Relaxed structures from a DFT study of atomic H adsorbed on Al-terminated Al3Ti(110) precovered with 21.4 H per nm²

They can include metastable forms and reference structures, such as a clean host or a free molecule. Learned potentials proposed many of the starting structures, and made any amorphous part.

A slab (Al66H31Ti18), relaxed in rev-vdW-DF2 with the first 48 atoms held:
115
Lattice="10.842 0 0 -2.7105 12.9145 0 0 0 22.5" pbc="T T F"
Al 1.355 2.152 6
Al 4.066 2.152 6
Al 6.776 2.152 6
Al 9.487 2.152 6
Al -1.355 6.457 6
Al 1.355 6.457 6
Al 4.066 6.457 6
Al 6.776 6.457 6
Al -1.355 10.762 6
Al 1.355 10.762 6
Al 4.066 10.762 6
Al 6.776 10.762 6
Al 0 0 7.355
Ti 2.711 0 7.355
Al 5.421 0 7.355
Ti 8.132 0 7.355
Ti 0 4.305 7.355
Al 2.71 4.305 7.355
Ti 5.421 4.305 7.355
Al 8.132 4.305 7.355
Al 0 8.61 7.355
Ti 2.711 8.61 7.355
Al 5.421 8.61 7.355
Ti 8.131 8.61 7.355
Al 1.355 2.152 8.71
Al 4.066 2.152 8.71
Al 6.776 2.152 8.71
Al 9.487 2.152 8.71
Al -1.355 6.457 8.71
Al 1.355 6.457 8.71
Al 4.066 6.457 8.71
Al 6.776 6.457 8.71
Al -1.355 10.762 8.71
Al 1.355 10.762 8.71
Al 4.066 10.762 8.71
Al 6.776 10.762 8.71
Ti 0 0 10.066
Al 2.711 0 10.066
Ti 5.421 0 10.066
Al 8.132 0 10.066
Al 0 4.305 10.066
Ti 2.71 4.305 10.066
Al 5.421 4.305 10.066
Ti 8.132 4.305 10.066
Ti 0 8.61 10.066
Al 2.711 8.61 10.066
Ti 5.421 8.61 10.066
Al 8.131 8.61 10.066
Al 6.78 2.147 11.406
Al 9.49 2.123 11.444
Al 1.379 6.413 11.437
Al 6.773 6.5 11.419
Al 9.482 6.461 11.399
Al 1.377 10.741 11.377
Al 4.043 10.715 11.36
Al 6.804 10.718 11.357
Al -1.39 10.78 11.37
Al 1.343 2.142 11.475
Al 4.099 2.156 11.478
Al 4.072 6.463 11.47
Al 8.108 4.182 12.648
Al 0.025 8.485 12.63
Al 5.447 8.586 12.641
Al 5.465 0.051 12.683
Al -2.678 12.913 12.703
Al 2.707 4.134 12.786
Ti 8.187 8.685 12.846
H 5.449 11.019 12.842
Ti 5.412 12.825 12.825
Ti -0.047 4.302 12.911
Ti 5.457 4.375 12.908
Ti 2.717 8.647 12.869
Ti 0.022 12.876 13.001
H 0.113 11.076 13.112
H 9.31 4.803 13.929
H 6.887 5.088 13.868
H -1.194 9.222 13.905
H 1.249 8.787 14.003
H 4.056 12.245 13.985
H 6.818 12.255 13.971
H 1.583 12.458 14.039
Al 6.786 2.139 14.076
Al 9.396 2.072 14.146
Al 1.369 6.366 14.158
Al -1.348 6.603 14.195
H 3.018 1.284 14.251
Al 4.049 6.726 14.259
Al 6.87 6.874 14.285
Al 4.113 10.46 14.293
Al 6.919 10.479 14.296
H 8.104 0.742 14.419
Al 1.241 2.084 14.365
H -0.197 3.369 14.447
H 4.675 5.134 14.376
Al 1.533 10.637 14.376
Al -1.298 10.985 14.367
H 5.751 3.609 14.525
H 0.542 4.893 14.512
Al 4.19 2.615 14.633
H 3.244 8.381 14.62
H 7.681 8.632 14.622
H -0.544 12.526 14.703
H 5.558 1.397 14.966
H 10.542 1.257 15.06
H 8.103 2.783 15.115
H 0.013 7.042 15.213
H 2.691 6.062 15.275
H 5.499 7.111 15.347
H 8.194 6.22 15.354
H 5.531 10.296 15.386
H 0.164 10.362 15.385
H 2.855 11.027 15.52
H 8.227 11.079 15.502
H 1.621 2.431 15.871
H 3.964 2.846 16.187

A slab (Al66H31Ti18), relaxed in rev-vdW-DF2 with the first 48 atoms held:
115
Lattice="10.842 0 0 -2.7105 12.9145 0 0 0 22.5" pbc="T T F"
Al 1.355 2.152 6
Al 4.066 2.152 6
Al 6.776 2.152 6
Al 9.487 2.152 6
Al -1.355 6.457 6
Al 1.355 6.457 6
Al 4.066 6.457 6
Al 6.776 6.457 6
Al -1.355 10.762 6
Al 1.355 10.762 6
Al 4.066 10.762 6
Al 6.776 10.762 6
Al 0 0 7.355
Ti 2.711 0 7.355
Al 5.421 0 7.355
Ti 8.132 0 7.355
Ti 0 4.305 7.355
Al 2.71 4.305 7.355
Ti 5.421 4.305 7.355
Al 8.132 4.305 7.355
Al 0 8.61 7.355
Ti 2.711 8.61 7.355
Al 5.421 8.61 7.355
Ti 8.131 8.61 7.355
Al 1.355 2.152 8.71
Al 4.066 2.152 8.71
Al 6.776 2.152 8.71
Al 9.487 2.152 8.71
Al -1.355 6.457 8.71
Al 1.355 6.457 8.71
Al 4.066 6.457 8.71
Al 6.776 6.457 8.71
Al -1.355 10.762 8.71
Al 1.355 10.762 8.71
Al 4.066 10.762 8.71
Al 6.776 10.762 8.71
Ti 0 0 10.066
Al 2.711 0 10.066
Ti 5.421 0 10.066
Al 8.132 0 10.066
Al 0 4.305 10.066
Ti 2.71 4.305 10.066
Al 5.421 4.305 10.066
Ti 8.132 4.305 10.066
Ti 0 8.61 10.066
Al 2.711 8.61 10.066
Ti 5.421 8.61 10.066
Al 8.131 8.61 10.066
Al 6.792 2.149 11.407
Al 9.503 2.14 11.428
Al 1.37 6.412 11.443
Al 6.761 6.51 11.437
Al 9.475 6.463 11.401
Al 4.033 10.711 11.418
Al 6.811 10.715 11.381
Al 1.35 10.756 11.441
Al 1.369 2.164 11.461
Al 4.101 2.158 11.489
Al 4.061 6.442 11.46
Al -1.351 10.804 11.453
Al 8.122 4.204 12.645
Al -0.01 8.514 12.617
Al 0.061 0.09 12.699
Al 5.496 0.06 12.699
Al 5.389 8.616 12.688
H 5.384 11.104 12.722
Ti 5.454 12.905 12.727
Al 2.71 4.135 12.773
Ti 2.673 8.563 12.848
Ti 8.146 8.657 12.821
Ti 2.76 0.01 12.93
Ti -0.049 4.306 12.883
Ti 5.465 4.357 12.887
H 4.019 12.275 13.744
H 6.915 5.059 13.842
H 9.327 4.798 13.935
H 1.205 8.814 13.937
H -1.249 9.068 13.933
H 6.843 12.298 13.877
H 1.569 12.543 13.986
Al 6.834 2.141 14.072
Al 9.427 2.087 14.143
Al 1.382 6.371 14.151
Al 4.072 6.544 14.181
Al -1.35 6.597 14.188
Al 6.894 10.53 14.25
Al 1.535 10.687 14.207
Al -1.22 10.928 14.228
H 2.964 1.223 14.285
Al 6.87 6.866 14.29
H 8.123 0.749 14.361
Al 1.256 2.08 14.356
H -0.163 3.372 14.415
H 4.79 5.016 14.428
Al 4.201 2.501 14.538
H 5.756 3.543 14.476
H 0.559 4.895 14.474
H 2.928 8.049 14.547
H 7.61 8.649 14.585
H -0.525 12.493 14.592
H 5.613 1.337 14.901
Al 3.914 9.696 15.01
H 10.532 1.291 15.115
H 8.123 2.798 15.105
H 2.725 5.914 15.204
H 0.016 7.04 15.196
H 0.128 10.291 15.215
H 5.488 7.029 15.316
H 5.601 10.505 15.319
H 8.284 11.12 15.325
H 8.199 6.216 15.354
H 2.641 11.01 15.489
H 1.64 2.481 15.846
H 3.993 2.74 16.094
H 4.015 9.107 16.492

A slab (Al66H31Ti18), relaxed in rev-vdW-DF2 with the first 48 atoms held:
115
Lattice="10.842 0 0 -2.7105 12.9145 0 0 0 22.5" pbc="T T F"
Al 1.355 2.152 6
Al 4.066 2.152 6
Al 6.776 2.152 6
Al 9.487 2.152 6
Al -1.355 6.457 6
Al 1.355 6.457 6
Al 4.066 6.457 6
Al 6.776 6.457 6
Al -1.355 10.762 6
Al 1.355 10.762 6
Al 4.066 10.762 6
Al 6.776 10.762 6
Al 0 0 7.355
Ti 2.711 0 7.355
Al 5.421 0 7.355
Ti 8.132 0 7.355
Ti 0 4.305 7.355
Al 2.71 4.305 7.355
Ti 5.421 4.305 7.355
Al 8.132 4.305 7.355
Al 0 8.61 7.355
Ti 2.711 8.61 7.355
Al 5.421 8.61 7.355
Ti 8.131 8.61 7.355
Al 1.355 2.152 8.71
Al 4.066 2.152 8.71
Al 6.776 2.152 8.71
Al 9.487 2.152 8.71
Al -1.355 6.457 8.71
Al 1.355 6.457 8.71
Al 4.066 6.457 8.71
Al 6.776 6.457 8.71
Al -1.355 10.762 8.71
Al 1.355 10.762 8.71
Al 4.066 10.762 8.71
Al 6.776 10.762 8.71
Ti 0 0 10.066
Al 2.711 0 10.066
Ti 5.421 0 10.066
Al 8.132 0 10.066
Al 0 4.305 10.066
Ti 2.71 4.305 10.066
Al 5.421 4.305 10.066
Ti 8.132 4.305 10.066
Ti 0 8.61 10.066
Al 2.711 8.61 10.066
Ti 5.421 8.61 10.066
Al 8.131 8.61 10.066
Al 9.513 2.138 11.435
Al 6.806 2.17 11.412
Al 9.474 6.449 11.436
Al 1.357 6.458 11.405
Al 4.078 6.476 11.429
Al 6.774 6.492 11.41
Al 4.028 10.71 11.374
Al 6.823 10.717 11.365
Al 1.334 10.754 11.425
Al 1.368 2.129 11.47
Al 4.124 2.138 11.509
Al -1.36 10.799 11.451
Al 0.003 8.546 12.611
Al 5.448 8.572 12.632
Al 0.028 0.1 12.73
Al 5.492 0.109 12.69
Al 8.161 4.225 12.681
H 5.448 11.049 12.721
Al 2.758 4.07 12.812
Ti 5.486 4.349 12.823
Ti 8.162 8.641 12.836
Ti 5.437 12.843 12.797
Ti -0.023 4.336 12.869
Ti 2.726 8.624 12.852
Ti 0.035 12.885 12.957
H 1.438 4.851 13.916
H 6.825 5.025 13.928
H 4.159 4.995 13.973
H 1.292 8.698 14.029
H -1.221 8.992 13.965
H 4.102 12.23 13.982
H 6.796 12.247 13.978
H 1.583 12.472 13.957
Al 6.828 2.188 14.095
Al 9.435 2.214 14.17
Al -1.307 6.456 14.157
Al 1.427 6.6 14.199
Al 1.427 10.657 14.222
Al -1.273 10.87 14.213
H 8.12 0.845 14.34
H 2.608 3.198 14.319
Al 4.081 6.763 14.257
Al 6.877 6.789 14.254
Al 4.045 10.445 14.294
Al 6.913 10.472 14.278
H 3.027 1.089 14.361
H 0.132 3.292 14.356
Al 1.292 1.88 14.545
H 5.613 3.585 14.475
H -0.69 4.88 14.476
Al 4.188 2.423 14.582
H 3.328 8.566 14.602
H 7.621 8.571 14.603
H -0.52 12.398 14.611
H 5.659 1.341 14.935
H 10.359 1.335 15.209
H 8.068 2.809 15.181
H 0.075 7.015 15.231
H 2.733 6.172 15.342
H 8.196 6.162 15.32
H 0.108 10.241 15.273
H 5.481 10.293 15.344
H 5.468 6.961 15.364
H 2.729 11.032 15.406
H 8.242 11.062 15.381
H 1.527 2.032 16.112
H 4.031 2.621 16.155
